First-principles data

PBE predicts that the orthorhombic NbWMo (0 1 0) surface (Fmm2) (6.8 Å film) has an average DOS within approximately ±0.2 eV of the Fermi level of 1.010 states/eV per atom.
PET-OMAD-S (machine-learned potential) predicts that zinc on the aluminum site (Zn_Al) in orthorhombic ordered Ga0.75Al0.25As (I222) (under +0.5% of biaxial strain in the (100) plane, 1 in 4) has a ΔE_sub of 0.75 eV.
r2SCAN predicts that monoclinic AgCu (C2/m) has a lattice parameter a of 9.488 Å, a lattice constant b of 2.814 Å, a lattice parameter c of 4.568 Å, a D_calc of 9.862 g/cc, an average nearest-neighbor distance ⟨d_NN⟩ of 2.584 Å and an angle between the a and c axes of the conventional cell of 108.8 degrees. Measurements on AgCu (amorphous) find a density of 9.75 g/cm³ (metallic glass).
PBE predicts that the orthorhombic PtNiSi2 (1 0 0) surface (Pmn21) (3.5 Å film) has a surface energy per unit area of 1.52 J/m².
PBE gives the α-lanthanum dicarbide (0 0 1) surface (13.1 Å film) an average DOS within approximately ±0.2 eV of the Fermi level of 0.347 states/eV per atom.
LDA gives CdSnBr4 (C2/m) (remark: doubtful: it includes the strain energy of another functional's geometry) an enthalpy of formation of -1.05 eV per atom.
PBEsol predicts that tetragonal NbTiC2 (P4/mmm) has an average DOS within approximately ±0.4 eV of the Fermi level of 0.312 states/eV per atom.
GLLB-SC predicts that a (10-10) surface slab of zinc sulfide (about 10 Å thick, with Te for the outermost S) has a calculated minimum vertical band gap of 1.707 eV.
PET-MAD-S 1.6 (machine-learned potential) predicts that trigonal GaAlB2N4 (P3m1) (remark: without LO-TO splitting) has a highest-frequency Γ mode without LO–TO splitting of 1223 1/cm.
PBEsol gives rhombohedral NaLi3Sb2Nb2O12 (R3) (remark: doubtful: it includes the strain energy of another functional's geometry) an enthalpy of formation of -2.11 eV per atom.
r2SCAN predicts that neutral hydrogen at an interstitial site (H_i) in rhombohedral silver tantalate (R-3c) (30-atom cell) has a calculated largest gap near E_F of 2.397 eV and a calculated ε(lowest unoccupied) − ε(highest occupied) of 0.000 eV.
r2SCAN predicts that rhombohedral Sc2InGaO6 (R3) has a D_calc of 5.358 g/cc, an average nearest-neighbor distance ⟨d_NN⟩ of 2.023 Å, a lattice parameter a of 5.287 Å, a lattice parameter c of 14.23 Å, an average distance from In to its 6 nearest neighbors of 2.200 Å and an average distance from Ga to its 6 nearest neighbors of 2.024 Å.
r2SCAN predicts that the WZ aluminum arsenide (11-20) surface (8.0 Å film) (remark: doubtful: it includes the strain energy of another functional's geometry) has a surface energy per unit area of 0.78 J/m².
r2SCAN predicts that a (010) surface slab of HfVO4 (about 13 Å thick ({110} on the underlying tetragonal axes), with S for the outermost O) has an electron work function of 5.76 eV.
PBE gives the copper (0 0 1) surface (8.9 Å film) (remark: doubtful) an average DOS within approximately ±0.2 eV of the Fermi level of 0.327 states/eV per atom.
PBE gives a neutral As-on-Al antisite (4-fold site) in Al3N2As (Imm2) (30-atom cell, from the pure elements) a formation energy E_f of 2.51 eV.
r2SCAN gives a (100) surface slab of ordered Ga0.4Al0.6As (about 8 Å thick ({110} on the underlying cubic axes)) a calculated E_gap of 1.47 eV.
PBE gives the (010) surface of HfZrTiN3 (Imm2) (6.7 Å film) an electron work function of 2.18 eV.
LDA gives a neutral titanium antisite on the tantalum site (Ti_Ta) in trigonal TiTaN2 (P-3m1) (36-atom cell) an average DOS within approximately ±0.4 eV of the Fermi level of 0.545 states/eV per atom.
PET-MAD-S 1.6 (machine-learned potential) predicts that cubic NaBaGa3P4 (P-43m) has an enthalpy of formation of -0.21 eV per atom.
r2SCAN+rVV10 gives trigonal ScGe2SbTe5 (P3m1) a lattice parameter a of 4.204 Å and a lattice parameter c of 17.09 Å.
MACE-MPA-0 (machine-learned potential) gives monoclinic Ta3Nb4VC5N3 (Cm) a speed of sound (shear waves, polycrystal) of 3.021 km/s and an elastic-constant Debye temperature T_D of 452.5 K.
PBE+D2 predicts that the neutral vacancy (V_Si) in silicon (32-atom cell, from the pure elements) (remark: doubtful: it includes the strain energy of another functional's geometry) has a formation energy E_f of 3.98 eV. In the lab, Si (Fd-3m) shows a vacancy formation energy of 3.6 eV (error 0.5 eV).
LDA predicts that SnSi2 (I-4m2) (remark: doubtful: it relaxed to a cell whose proportions differ from the given one's by over 8%) has a cell volume per atom of 24.0 Å³ per atom.
PBEsol predicts that InGa2N3 (Cmc21) has a cell volume per atom of 12.6 Å³ per atom.
HSE06@PBE predicts that the trigonal Cd2ZnS2Se (11-20) surface (P3m1) (4.1 Å film) has a calculated E_gap of 3.08 eV.
HSE06@PBE gives the rhombohedral InAlPSb (11-20) surface (R3m) (4.3 Å film) an electron affinity χ of 3.38 eV.
SevenNet-l3i5 (machine-learned potential) gives TiSO (Cmmm) a cell volume per atom of 14.4 Å³ per atom.
PET-OMat-S (machine-learned potential) gives tungsten on the titanium site (W_Ti) in cubic TiTaRe2 (Fm-3m) (1 in 8) a ΔE_sub of 0.42 eV.
PBEsol gives the (10-10) surface of TaNb2C3 (P-3m1) (10.9 Å film) an average DOS within approximately ±0.2 eV of the Fermi level of 0.381 states/eV per atom.
PBE gives the trigonal In3PAs2 (11-20) surface (P3m1) (4.3 Å film) an average nearest-neighbor distance ⟨d_NN⟩ of 2.570 Å, a height difference between the highest and lowest nuclei in the film of 2.813 Å and a minimum distance between any two atoms of 2.511 Å.
AM05 gives the tetragonal TiNbRu2 (1 1 0) surface (P4/mmm) (4.3 Å film) a calculated E_gap of 0.00 eV.